First-principles data

+2 charge state of a peroxide created by self-trapping of holes in a-In-Ga-O (In-to-Ga ratio of 3 to 1), on atoms no more than a few Å from an O site at the VB top that originally had 2.05 Å, 2.14 Å and 2.19 Å bonds to In by DD-PBE0 (remark: a learned potential made the glass; not checked against measurements, and a related check on crystals missed; a single hole may be bound too weakly; one site in one model; a lower form of another sort isn't counted) -> effective correlation energy U -1.78 eV
pentatitanium trisilicide in P63/mcm, hexagonal, tantalum diffusing interstitially by r²SCAN -> magnetic moment of Ta (at the transition state) 0.0 μB, relaxation volume (at the transition state) 19.0 Å³, shortest Ta-Ti distance (at the transition state) 2.34 Å, shortest Ta-Si distance (at the transition state) 2.90 Å
single Ar atom interacting with a perfect free-standing monolayer of 1H-MoS2, at the physisorption minimum by r2SCAN+rVV10 -> distance from the sheet's mid-plane 4.85 Å, Bader charge of Ar -0.01 e, shortest distance from the guest Ar to the sheet's S 3.74 Å, largest displacement of an atom of the sheet 0.00 Å, net spin moment 0.00 μB
GaN (P63mc) at a doping level of 2.7×10²¹ cm⁻³ (6.25% substitution of Ga by Zn), neutral dopants in a periodic supercell, undoped r2SCAN lattice parameters, without SOC by LAK on r2SCAN geometries (remark: not checked against measurements) -> dopant scattering potential for holes (rms matrix element times cell volume, between states 0.61 Å⁻¹ apart and 0.17 eV from the band edge) 39 eV Å³
gaseous MnBr3, name: manganese tribromide by ωB97M-V//ωB97X-D3(BJ) (remark: not checked against measurements; spin-contaminated) -> vertical ionization energy 10.27 eV
single Zn adatom on bare α-quartz SiO2(0001), closed by siloxane bridges by r2SCAN+rVV10 (remark: this method missed its lab check on barriers) -> hopping diffusion barrier in the easiest direction 0.020 eV, hopping diffusion barrier in the second easiest direction 0.024 eV
In-Ga-Zn oxide (amorphous, 2:2:1 metal atomic ratio), O atom (bonded to 2 In and 1 Zn at 1.89 to 2.17 Å), sample 6, generated by quenching, no defect introduced by HSE06 on r2SCAN geometries (remark: such values missed their lab check; a learned potential made the glass) -> quadrupole coupling C_Q of ¹⁷O 3.68 MHz
In-Ga-Zn oxide (amorphous, 4:2:3 metal atomic ratio), Ga atom (neighbours O at 1.82, 1.89, 1.94 and 2.19 Å; H at 1.68 Å; nearest metal Zn at 3.03 Å; 1.68 Å from the defect) at an O vacancy holding one H (charge -1; as H on metal; the missing O was bonded to 2 In and 1 Ga; nearest metals Ga at 1.7 Å, In at 2.1 Å, Zn at 2.7 Å, In at 3.4 Å and Zn at 3.5 Å) by LAK ΔSCF on r2SCAN geometries (remark: not checked against measurements; a learned potential made the glass; it may ionize in a larger cell; metals trap two of the electrons, and in HSE06 such forms are almost never as stable as charge +1; includes a lasting rearrangement of the glass; without the cell's charged background, about 0.2 eV higher per unit of positive charge) -> core-level Ga 2p binding-energy shift (relative to its element's mean in the defect-free film) 0.10 eV
CaZn5 in P6/mmm, r2SCAN structure by r2SCAN + Boltzmann transport with a constant mean free path (remark: not checked against measurements) -> transverse orbital magnetoresistance Δρ/ρ (averaged over three axes, with field times mean free path at 100 T nm) 2.5 %, transverse orbital magnetoresistance Δρ/ρ (averaged over three axes, with field times mean free path at 1000 T nm) 57 %, longitudinal orbital magnetoresistance Δρ/ρ (averaged over three axes, with field times mean free path at 100 T nm) 1.1 %, longitudinal orbital magnetoresistance Δρ/ρ (averaged over three axes, with field times mean free path at 1000 T nm) 17 %
monoclinic gallia, silicon incorporated on the gallium sublattice complexed with the oxygen self-interstitial, charge -1, on the Ga site with 4 O at 1.84 to 1.87 Å, atom: O with 1 Si at 1.70 Å, 2 Ga at 1.90 to 2.02 Å and 1 O at 2.22 Å, part of the defect by HSE06 ΔSCF on r2SCAN geometries (remark: such values missed their lab check) -> core-level O 1s binding-energy shift (relative to the mean over O's sites in the perfect crystal) -1.87 eV
WHF5⁻(g) → WHF4(g) + F⁻(g) by ωB97M-V//ωB97X-D3(BJ) (remark: not checked against measurements) -> dissociation energy at 0 K 4.06 eV
In-Ga-Zn oxide (amorphous, 3:1:2 metal atomic ratio), In atom (neighbours O at 2.19, 2.24, 2.24, 2.33 and 2.64 Å; H at 2.37 Å; nearest metal Ga at 2.86 Å; 2.2 Å from the defect) with the most spin in its sphere at an O vacancy holding one H (charge 0; as H on metal; the missing O was bonded to 2 In, 1 Ga and 1 Zn; nearest metals Zn at 1.9 Å, Ga at 2.0 Å, In at 2.1 Å, In at 2.2 Å and Ga at 3.7 Å) by HSE06 on r2SCAN geometries (remark: a learned potential made the glass; it may ionize in a larger cell; this form is never the stable one in HSE06) -> net s spin on the atom (in its PAW sphere) 0.237 electrons, net p spin on the atom (in its PAW sphere) 0.068 electrons, net d spin on the atom (in its PAW sphere) 0.004 electrons
bare C54-TiSi2(001), reaction HfI4 → HfI3* + I*, 1.57 nm² cell by r2SCAN+rVV10 (remark: not checked against measurements; other bonds change too; the slab has a lower form) -> reaction energy (from the separated reactants to the adsorbed products) -4.55 eV
gas-phase dissociation MgCp → Mg + Cp by CCSD(T)//ωB97X-D3(BJ) (remark: not checked against measurements) -> bond dissociation energy at 0 K 1.99 eV
interstitial oxygen in amorphous indium gallium zinc oxide (In:Ga:Zn = 1:4:1), site with a peroxide local minimum at q = 0, O–cation distances 2.19 Å (In) and 2.19 Å (In) at one end, 1.87 Å (Ga) and 2.27 Å (In) at the other, EF = E_VBM + Eg, w.r.t. ½O2 by HISS (remark: a learned potential made the glass; not checked against measurements, and a related check on crystals missed; a single hole may be bound too weakly; one site in one model; includes a lasting rearrangement of the glass; a lower form of another sort isn't counted) -> formation energy (charge -1) -1.03 eV
diamond cubic Si in Fd-3m, Nb on Si's site, charge -1, spin 1, about Td symmetry, nucleus: Si with 3 Si at 2.34 Å and 1 Nb at 2.50 Å, 2.5 Å from the atom with the most spin, mean of 4 alike by r2SCAN on HSE06 geometries -> net spin on the atom (in its Voronoi cell) 0.047 electrons
SiH2Cl2 adsorbed on hydroxylated α-Al2O3(0001), with 15.3 bridging OH per nm², coverage 0.73 per nm², intact by RPA+rSE@PBEsol//r2SCAN+rVV10 (remark: not checked against measurements; probably bound too strongly, as single excitations are large; a bond of the surface opens) -> adsorption energy (negative if bound) -0.42 eV
mono-Cl-terminated Ge(111), one Cl per top-layer Ge, etch step H(g) → H (on its neighbour Ge), with none of the surface's bonds parted (the first reaction of H• near the Ge-Ge back bond of (*Ge)3GeCl), A = 1.25 nm² per surface cell by r2SCAN+rVV10 -> length of the new Ge-H bond in the product 1.60 Å
2-atom Rh cluster on TiN(111) terminated by a complete NH layer at the positions of the next N layer, lowest-energy structure found, unreacted with the surface by r2SCAN+rVV10 (remark: this method missed its lab check; rests on an intact structure that is metastable against reacting with the surface; an idealized termination; the flat form isn't level) -> binding energy per atom against isolated adatoms (positive if bound) 0.13 eV, energy to detach one atom as an isolated adatom 0.26 eV, energy per atom relative to the bulk metal 3.38 eV, binding energy per atom against free atoms (positive if bound) 2.41 eV
Pt2CuIn in P4/mmm, tetragonal by PBEsol + Boltzmann transport (remark: the same calculation in r2SCAN missed its lab check) -> electron mean free path at 295 K, as ρλ over the phonon-limited resistivity (along a) 20.9 nm, electron mean free path at 295 K, as ρλ over the phonon-limited resistivity (along c) 21.4 nm, current-weighted electron mean free path at 295 K (along a) 22.1 nm, current-weighted electron mean free path at 295 K (along c) 22.8 nm
Ni adatom on a free-standing 1H-NbS2 monolayer with a V_S2 column vacancy (top and bottom S of the same column missing), adatom binding site, substrate supercell of 46 atoms by rev-vdW-DF2 -> work function (on the atom's side) 6.01 eV
the reaction CH2NH2* → CH2NH* + H* on Cu(111) by r2SCAN+rVV10//rev-vdW-DF2 (remark: the same calculation in rev-vdW-DF2 missed its lab check) -> activation barrier from the adsorbed reactant 1.37 eV
(100) ScF3 at the fivefold site, reaction Sc(acac)* + 2 F* → Sc vacancy + ScF2(acac)(g) at a top Sc atom (originally bonded to 5 F), A = 1.62 nm² per surface cell by r2SCAN+rVV10 (remark: not checked against measurements; the vacancy's form may be peculiar to r2SCAN+rVV10) -> desorption energy of the etch product 5.38 eV
anatase (titania), magnesium incorporated on the titanium sublattice complexed with the hydrogen interstitial, most stable geometry for each charge state by HSE (remark: not checked against measurements) -> change in formation energy at a hydrostatic volume change of -1.5% (charge -1, Fermi level at the valence band top) 94 meV, change in formation energy at -2% biaxial strain in the (001) plane (charge -1, Fermi level at the valence band top) 305 meV, change in formation energy at -1% strain under uniaxial stress along [100] in the most favourable orientation (charge -1, Fermi level at the valence band top) 41 meV
GaN(0001), with three F for every four top Ga atoms, band of the Ga-F stretch of F bonded to Ga (3 modes per cell), A_cell = 1.0 nm² by GGA-PBEsol (remark: not checked against measurements; the slab has an unscreened polarization field) -> infrared intensity (per cell, field normal to the surface) 75 km/mol
amorphous InGaZnO4 of low density (5.24 g/cm³), In atom (bonded to 5 O at 2.06 to 2.33 Å), defect-free, quenched sample 5 by LAK on r2SCAN geometries (remark: such values missed their lab check, which had only other elements; a learned potential made the glass; the sign means little, as η is near 1) -> quadrupole coupling C_Q of ¹¹⁵In -240 MHz
amorphous carbon hydrogenated to 36 at.% H (model composition C96H54), reaction C=C + H2O → C(OH)-CH of one molecule with one C=C bond, at one 1.35 Å bond picked for a low transition state, with the attacked C bonded to 3 C, and the double bond's other C to 3 C at angles of 109° and 115° to the bond, in the product by r2SCAN+rVV10 (remark: the glass is a bond-switching model) -> Bader charge of the attacked C 0.44 e, Bader charge of the double bond's other C -0.01 e, Bader charge of the molecule's O -1.13 e, Bader charge of the transferred H 0.04 e
wurtzite-type Al0.67Sc0.33N with lutetium substituted on 8.33% of the cation sites, zero external stress, random alloy modelled by one Al28Sc16Lu4N48 SQS by LDA (remark: the same calculation in r2SCAN+rVV10 missed its lab check) -> electromechanical coupling kt² 29.9 %
PtAl in P213, cubic, platinum self-interstitial by RPBE + dilute-defect thermodynamics (remark: not checked against measurements) -> effective formation energy at low temperature (stoichiometric crystal) 3.83 eV
SiGe cluster model GeH(SiH3)(OH)-H undergoing Ge-H oxidation by aqueous HO2⁻, microsolvated by 3 additional H2O, c(etchant) = 1 mol/L, oxidation in multiple steps by r2SCAN-D4/SMD//B3LYP-D4 (remark: this method missed its lab check; ωB97M-V's barriers for Ge and SiGe are far above those from measured etch rates) -> Gibbs energy barrier at 25 °C (largest rise from the reactants or any minimum reached first) 68.3 kJ/mol, log10 of the Eyring rate per bond in s⁻¹ (25 °C, 1 mol/L of etchant) 0.8
porous carbon-doped oxide (SiCOH) with a methyl-to-silicon ratio of 2:3 (Si27C18O45H54 supercell), reaction Si-CH3 + H2 → Si-H + CH4 of one molecule with one Si-CH3 bond, 3 typical bonds, averaged by r2SCAN on r2SCAN+rVV10 geometries (remark: barely checked against measurements; the glass is a bond-switching model; probably about 0.2 eV too low, to judge by coupled cluster on molecules) -> transition-state energy (relative to the free gas and the empty glass) 3.03 eV, activation barrier (from the molecule's lowest state beside the bond) 3.04 eV
decomposition of adsorbed CCC to adsorbed C2 and adsorbed atomic carbon on Al/Ni-terminated NiAl(110) by rev-vdW-DF2 (remark: not checked against measurements) -> reaction energy (each species adsorbed separately) -0.39 eV